Simulation summary

SCAN predicts that a V(Cd)× center (site 5 of 6) in Cd3SSe2 in Cm (24 atoms/cell) (remark: doubtful: the moment doesn't fit the electron count, so bands are partly filled on this k-mesh) has a net spin magnetisation per cell of 1.569 μB and a max. atomic spin moment m_s of 0.219 μB.
PBEsol+D3(BJ) gives a neutral Cl vacancy (site 6 of 7) in Ba4ICl7 in Pm (24-atom cell) (remark: doubtful: a missing or small moment may come from starting with too little spin, or none) a net spin magnetisation per cell of 0.000 μB and a max. atomic spin moment m_s of 0.000 μB.
DFT (PBE) gives a P(O) center (next to 2 Ti) in Ba3ZrTi2O9 in Amm2 (11.1% P doping) (remark: doubtful: the moment doesn't fit the electron count, so bands are partly filled on this k-mesh) a net spin magnetisation per cell of 0.714 μB and a max. atomic spin moment m_s of 0.341 μB.
WC predicts that a H(i)× center in ordered Mg0.75Cd0.125Zn0.125O in P2/m (32 atoms/cell) (remark: doubtful) has a net spin magnetisation per cell of 0.119 μB and a max. atomic spin moment m_s of 0.028 μB.
DFT (PBE) predicts that a V(Al)× center in ordered Sc0.25Ga0.5Al0.25N in P3m1 (32 atoms/cell) (remark: doubtful: the moment doesn't fit the electron count, so bands are partly filled on this k-mesh) has a net spin magnetisation per cell of 2.512 μB and a max. atomic spin moment m_s of 0.437 μB.
HSE06 hybrid DFT gives substitutional vanadium on the zirconium site (site 1 of 2) in HfNbZr2Ti2N6 in Pm (sublattice concentration 1/4) a net spin magnetisation per cell of 1.454 μB and a max. atomic spin moment m_s of 1.714 μB.
r2SCAN meta-GGA predicts that a V(Cr)× center in CrSBr in Pmmn (36 atoms/cell) has a net spin magnetisation per cell of 30 μB and a max. atomic spin moment m_s of 2.775 μB.
DFT (PBE) gives Au substituting for Ni in Fe3Co2Ni in P4/mmm (1 in 4) (remark: doubtful) a net spin magnetisation per cell of 47.44 μB.
DFT (PBEsol) gives a neutral Mg vacancy in MgTa2O6 in P42/mnm (36-atom cell) (remark: doubtful: the moment doesn't fit the electron count, so bands are partly filled on this k-mesh) a net spin magnetisation per cell of 0.628 μB and a max. atomic spin moment m_s of 0.035 μB.
r2SCAN meta-GGA gives a neutral Sc interstitial in half-Heusler ScNiSb in F-43m (24-atom cell) (remark: doubtful: the moment doesn't fit the electron count, so bands are partly filled on this k-mesh) a net spin magnetisation per cell of 1.725 μB and a max. atomic spin moment m_s of 0.438 μB.
DFT (PBEsol) gives a neutral Ge vacancy (site 2 of 2) in Ge3Si3N8 in C2 (28-atom cell) a net spin magnetisation per cell of 4 μB and a max. atomic spin moment m_s of 0.434 μB.
RPBE gives a neutral Pb vacancy (site 1 of 2) in PbGeC2 in P3m1 (32-atom cell) (remark: doubtful: the moment doesn't fit the electron count, so bands are partly filled on this k-mesh) a net spin magnetisation per cell of 0.857 μB and a max. atomic spin moment m_s of 0.132 μB.